DFT results

r2SCAN+rVV10 predicts that the reaction H2S(g) → SH* + H* (dissociative adsorption; SH goes to the Ga atom and H to the Sb atom) at two bonded surface atoms (bare Ga and bare Sb) on clean (110)-oriented GaSb surface (in-plane supercell area 1.58 nm²) has a TS distance between the S and Ga atoms that become bonded of 2.38 angstrom, a TS distance between the H and Sb atoms that become bonded of 1.88 angstrom, a R(S-H) in the transition-state geometry, bond broken of 1.94 angstrom and a lower bound on the size of the imaginary frequency along the reaction coordinate at the TS of 802 cm^-1.